Computed values

We ran HSE06 hybrid DFT on HfSn2S4 (Pnma) and found that its complexity factor of the electrons in HSE06 is 2.3, its electron mass in HSE06, in the lightest direction is 0.31 mₑ, its electron mass in HSE06, in the heaviest direction is 5.96 mₑ, its least vertical distance from the electrons' band to the next, near its edge, in HSE06 is 0.00 eV, its assured complexity factor of the electrons in HSE06 is 2.3 and its assured density-of-states mass of the electrons in HSE06 is 1.34 mₑ.
We ran HSE06 hybrid DFT on Cu2ZnGaSi2P3S3 (P3_1) and found that its complexity factor of the electrons in HSE06 is 7.6, its electron mass in HSE06, in the lightest direction is 0.24 mₑ, its electron mass in HSE06, in the heaviest direction is 1.34 mₑ, its least vertical distance from the electrons' band to the next, near its edge, in HSE06 is 0.01 eV, its assured complexity factor of the electrons in HSE06 is 7.6 and its assured density-of-states mass of the electrons in HSE06 is 1.30 mₑ.
We ran HSE06 hybrid DFT on SrCdO2 (R-3m) and found that its complexity factor of the electrons in HSE06 is 1, its electron mass in HSE06, in the lightest direction is 0.29 mₑ, its electron mass in HSE06, in the heaviest direction is 0.31 mₑ, its assured complexity factor of the electrons in HSE06 is 1, its assured density-of-states mass of the electrons in HSE06 is 0.29 mₑ and its least vertical distance from the electrons' band to the next, near its edge, in HSE06 is 4.26 eV.
When YCuZn2Te4 (R3m) is calculated with HSE06 hybrid DFT, the complexity factor of the electrons in HSE06 is 4.7, the electron mass in HSE06, in the lightest direction is 0.38 mₑ, the electron mass in HSE06, in the heaviest direction is 1.18 mₑ, the least vertical distance from the electrons' band to the next, near its edge, in HSE06 is 1.61 eV, the assured complexity factor of the electrons in HSE06 is 4.7 and the assured density-of-states mass of the electrons in HSE06 is 1.37 mₑ.